Computed values

| crystal | symmetry | system | functional | remark | result |
|---|---|---|---|---|---|
| H-terminated Si(100)-(2×1) (one H per dimer atom) | - | etch step H2O2(g) → H2O (near the surface, with no covalent bond to it) + O (on the site's neighbour Si and a further Si), with the surface's Si-Si parted (the first reaction of H2O2 near the C-Si back bond of (*Si)2(*SiH)CH; C in place of the reacting Si atom), cell area 1.18 nm² | r²SCAN+rVV10 | - | change in the slab's outward dipole per simulation cell on going from the unreacted surface to the saddle point 0.16 e Å; Hirshfeld charge of the reacting Si in the TS 0.13 e; Hirshfeld charge of the reacting C in the TS -0.26 e; Δμ$_⊥$ per cell (initial surface → adsorbed products, outward positive) -0.01 e Å |
| B-diniobium pentoxide | C2/c | $\mathrm{Co_{Nb}}$ | r2SCAN | this charge state isn't settled | net atomic charge of Co from Bader analysis, defect charge state +5 1.75 e; net atomic charge of Co from Bader analysis, defect charge state +3 1.68 e; net atomic charge of Co from Bader analysis, defect charge state -1 1.71 e; net atomic charge of Co from Bader analysis, defect charge state -2 1.60 e |
| InAlP2 (P-4m2) with Ge on 12.5% of the Al sites (1.4×10²¹ cm⁻³) | - | ordered alloy, periodic array of neutral dopants, at the undoped r2SCAN lattice, no spin-orbit coupling | TASK on r²SCAN geometries | not checked against measurements | CBM weight on Ge 5.3 %; conduction-band-edge spin splitting ΔE$_c$ (minority − majority) 0.057 eV |
| platinum dialuminide (PtAl$_2$) | Fm-3m | isolated 1.08 nm thick (100) slab, 7-atomic-layer slab with two Al-terminated surfaces | RPBE on rescaled r²SCAN geometries | not checked against measurements | energy per atom relative to the bulk crystal at 0 K (excess atoms referenced to Al metal) 0.252 eV per atom; E$_{excess}$/A$_{nominal}$ at 0 K (surplus atoms vs. metallic Al) 1.24 J m⁻² |
| a-ZrO$_2$-coated a-SiO$_2$ | - | Zr atom (bonded to 5 O at 1.94 to 2.24 Å and 1 Si at 2.88 Å; 2.0 Å from the defect's centre; 1.3 Å into the amorphous ZrO2 from the interface) at an O vacancy (charge 0; 0.3 Å into the amorphous ZrO2 from the interface) in a stack | PBEsol ΔSCF on HSE06 geometries | atoms' shifts narrowly missed their lab check; one small model of the interface | Zr 3d chemical shift relative to the same atom in the absence of the defect -0.25 eV; initial-state Zr 3d binding energy shift relative to the same atom in the defect-free structure 0.01 eV; Zr 3d chemical shift due to final-state effects, relative to the same atom in the defect-free system -0.26 eV |
| cubic boron monoarsenide | F-43m | ($\mathrm{As_{B}}$–$\mathrm{H_{i}}$) defect complex, charge -1, atom: As with 1 H at 1.58 Å and 4 As at 2.39 to 2.59 Å, part of the defect | PBEsol ΔSCF on r²SCAN geometries | such values missed their lab check; one k-point can split like atoms by about 0.3 eV; less sure, as charge may have moved towards the hole | As 3d binding energy shift with respect to the pristine bulk -1.06 eV |
| 3C-carborundum | F-43m | $\mathrm{Mn_{Si}}$, 3C polytype, charge +1, spin 1, about Td symmetry, nucleus: Si with 4 C at 1.88 to 1.91 Å, 3.1 Å from the atom with the most spin, mean of 12 alike | DD-PBE0 on HSE06 geometries | may be spin-contaminated; the isotropic part lacks core polarization | ²⁹Si isotropic hyperfine coupling constant -14.0 MHz; anisotropic part b of the silicon-29 hyperfine interaction (where A∥ = a + 2b) -1.20 MHz |
| gaseous PH2(SMe) | - | name: (methanethiolato)phosphine | binary-encounter-Bethe (BEB) theory on G0W0 levels//ωB97X-D3(BJ) | this method missed its lab check | peak total electron-impact ionisation cross-section 11.8 Å² |
| tetragonal rutile tin(IV) oxide | - | ($\mathrm{N_{O}}$–$\mathrm{Zn_{Sn}}$) defect complex, charge 0, spin 1/2, about C1 symmetry, nucleus: Sn with 6 O at 2.02 to 2.27 Å, 3.12 Å from the atom with the most spin | r²SCAN on HSE06 geometries | - | Voronoi spin population of the atom 0.011 electrons |
| P-4m2 phase of GaAlAs$_2$ with beryllium substituted for 6.25% of its aluminum atoms (6.8×10²⁰ dopants per cm³) | - | ordered alloy supercell, periodic charge-neutral doping, pristine r2SCAN lattice constants, SOC not included | TASK on r²SCAN geometries | the same calculation in HSE06 missed its lab check | computed change in the gap between the host-like VBM and CBM on doping -0.040 eV |
| a Si dangling bond (backed by two O and one Si) near the interface of SiO2 on Si(111) | - | 1.4 Å into the amorphous SiO2 from interface 1, total charge 0, reaction: Si-H + H′2 → Si-H′ + HH′ | HISS | one path at one site in one model; the same calculation in HSE06 missed its lab check | relative energy of the initial configuration (zero: neutral passivated defect alone + gaseous H$_2$) 0.16 eV; energy at the top of the reaction barrier, taking the isolated uncharged passivated site plus H$_2$ in vacuum as zero 2.38 eV; E$_{FS}$ relative to isolated neutral passivated site + H$_2$(g) 0.16 eV |
| hydroxylated m-ZrO$_2$(-111) slab with 4.5 bridge-bonded OH per nm² of surface | - | Si atom (in ClH2Si; bonded to 2 H and Cl, and to 2 O of the surface) of the adsorbed product of the step O-H* + SiH2Cl2 → O-SiH2Cl* + HCl, surface coverage 0.75 nm⁻² | r²SCAN ΔSCF on r²SCAN+rVV10 geometries | not checked against measurements; the product may have lower forms | Si 2p3/2 core-level shift (CLS) referenced to Si with 2 H and 2 Cl neighbors in the free SiH$_2$Cl$_2$ molecule -2.69 eV; Si 2p3/2 core-level shift in the initial-state approximation, referenced to Si with 2 H and 2 Cl bonded neighbours in gaseous SiH$_2$Cl$_2$ -1.18 eV; Si 2p3/2 final-state shift with respect to Si bonded to 2 H and 2 Cl in the free SiH$_2$Cl$_2$ molecule -1.51 eV |
| m-hafnium(IV) oxide | - | ($\mathrm{N_{O}}$–$\mathrm{V_{O}}$) defect complex, 4-fold Hf-coordinated O site (mean distance 2.20 Å) and 4-fold Hf-coordinated O site (mean distance 2.20 Å), total magnetic moment 0 μB for q = -1 and 1 μB for q = -2, metastable configuration for q = -2 | HISS | the pair isn't bound at some charges; the host also self-traps holes; such values missed their lab check | vertical transition energy for radiative hole capture, initial charge state -2 5.54 eV |
| freestanding (0001)-oriented α-Al$_2$O$_3$ (corundum structure, R-3c) film 7 cation layers thick | - | indexed on a 4.8 × 4.8 × 13.0 Å cell, 2×2 cell, bare, doped with 2 N for O and 1 O vacancy per 78 Å² cell, dopants in the outermost cation layer | one-shot HSE06 on r²SCAN+rVV10 orbitals and geometries | the same calculation in r2SCAN+rVV10 missed its lab check | energy of segregation from the center of the slab (negative if exothermic) -0.505 eV per N |
| surface reaction CH$_3$CH$_2$I* → C$_2$H$_5$* + I* on the (111) face of iridium at an initial methylcyclopentadienyl (MeCp) coverage of 1.9 nm⁻² | - | supercell area of 1.61 nm² | rev-vdW-DF2 | this method missed its lab check on clean surfaces' barriers; the clean surface's cell may differ in width; further bonds break past the saddle | ΔΔE_TS (covered − clean, each vs. gas phase) 0.41 eV |
| monoclinic HfO$_2$, space group P21/c, with Mg on 6.25% and Nb on 12.5% of cation sites | - | zero stress, one Hf$_{26}$Nb$_4$Mg$_2$O$_{64}$ special quasirandom structure (SQS) | PBEsol | not checked against measurements | ε$_∞$ (mean) 5.12 |
| bulk crystalline PdCl$_2$ | Pnnm | etch reaction PdCl2(s) + 2 CH3CN(g) → PdCl2(CH3CN)2(g) | HSE06-D3(BJ)//r²SCAN+rVV10 | only r2SCAN+rVV10 has a lab check's verdict | total reaction energy per atom removed 0.27 eV |
| zinc blende ZnO with Na on 8.33% of the cation sites and compensating vacancies on 4.17% of the O sites | - | stress-free, one quasi-random Zn44Na4O46 cell | r²SCAN+rVV10 | - | cell volume normalised by the number of cation sites 23.83 Å^3 |
| In-Ga-O in the amorphous phase (In:Ga at. ratio 1:1) | - | O atom (bonded to 1 In and 2 Ga; 2.64 Å from the defect) at an O vacancy with one H 2.1 Å away (charge -1; as H on metal; the missing O was bonded to 3 Ga; the metals nearest to the vacant site are Ga at 1.7 Å, In at 1.7 Å, Ga at 2.7 Å, Ga at 3.3 Å and Ga at 3.4 Å) | HSE06 on r²SCAN geometries | such values missed their lab check; a learned potential made the glass; metals trap two of the electrons, and in HSE06 such forms are almost never as stable as charge +1; includes a lasting rearrangement of the glass | ¹⁷O C_Q 5.01 MHz |
| isolated P adatom on Hf(0001) | - | - | r²SCAN+rVV10 | not checked against measurements; the program warned about an electronic state; the slab's magnetism may be an artefact | E$_{ads}$ (vs. isolated atom, negative = bound) -5.724 eV |
| BH$_3$ on B/Ru(10-15) at an B precoverage of 11.8 atoms/nm² | - | supercell area of 1.35 nm² | optB88-vdW//rev-vdW-DF2 | the same calculation in rev-vdW-DF2 missed its lab check on clean surfaces | E$_{ad}$ (negative = bound) -2.49 eV; weakening of adsorption relative to the clean surface (positive if weaker) 0.14 eV |
| InMe3 adsorbed on bare tetragonal SrTiO3(001), SrO-ended | - | not dissociated, surface concentration 0.83E14 cm-2 | RPBE-D3//r²SCAN+rVV10 | not checked against measurements; the real surface's reconstruction is left out | energy of adsorption, negative when adsorption is favorable -1.91 eV |
| free-standing Hf$_{0.5}$Zr$_{0.5}$O$_2$ slab (parent phase: tetragonal P42/nmc, orientation: (110), cation layers: 6) | - | indexed with a = 3.6 Å, b = 3.6 Å, c = 5.2 Å, alternating Hf/Zr layers, coverage of 1 H$_2$O per 26 Å² surface cell on each side | r²SCAN+rVV10 | this method missed its lab check; the bare film is only metastable; it may have no barrier to the lower form; only metastable | integral adsorption energy per H$_2$O, starting from the uncovered film (negative for exothermic uptake) -2.095 eV |
| In-Ga-O in the amorphous phase (In:Ga at. ratio 2:1) | - | Ga atom (bonded to 6 O; 3.80 Å from the defect) at an O vacancy (charge 0; the missing O was bonded to 4 In; nearest metals In at 1.6 Å, In at 2.2 Å, In at 2.2 Å, In at 2.6 Å and In at 3.6 Å) | r2SCAN | such values missed their lab check; a learned potential made the glass | ⁷¹Ga NMR quadrupolar coupling parameter C_Q -15.8 MHz; asymmetry parameter η of the electric field gradient tensor 0.33 |